Computed values

At the HSE06 on r2SCAN+rVV10 geometries level, a 3-layer stack of BN in Ab Ca Ab stacking (stacking order: bottom → top, anions: uppercase) (remark: not checked against measurements) shows a share of the conduction band minimum on layer 2 from the bottom of 44 % and a share of the conduction band minimum on layer 3 from the bottom of 28 %.
According to DFT-LDA, wurtzite AlN co-doped with Zn (16.7% of cation sites) and Zr (16.7% of cation sites) (film orientation (0001), -3% biaxial strain, Al32Zn8Zr8N48 simulation cell, one quasi-random structure) (remark: not checked against measurements) has a lattice constant a of 3.104 Å and a lattice constant c of 5.152 Å.